Task: estimate the PBEsol result for Mg3Sc2Ru (No. 123).
Answer: volume 21 Å³ per atom

Q: What does PBEsol give for ordered ZnSnP0.5As1.5 (No. 5)?
A: The bulk modulus is 64 GPa.

Task: estimate the mBEEF result for LaIr (No. 12).
Answer: volume 31 Å³ per atom

Q: What does PBEsol give for LiFeF4 (I-4)?
A: The magnetic moment is 0.8 μB per atom.